First-principles data

[r²SCAN] Cu (Fm-3m), ordered alloy formed by replacing 1 out of every 16 Cu atoms with W, neutral Cu15W cell of space group Im-3m, uniaxial tension along [110], other stress components relaxed: elastic strain energy per atom under a tensile strain of 1% = 0.5 meV atom⁻¹, elastic strain energy per atom under a tensile strain of 2.5% = 2.8 meV atom⁻¹, elastic strain energy per atom under a tensile strain of 5% = 9.5 meV atom⁻¹, elastic strain energy per atom under a tensile strain of 6.2% = 13.5 meV atom⁻¹, elastic strain energy per atom under a tensile strain of 6.9% = 15.7 meV atom⁻¹, elastic strain energy per atom under a tensile strain of 7.5% = 17.6 meV atom⁻¹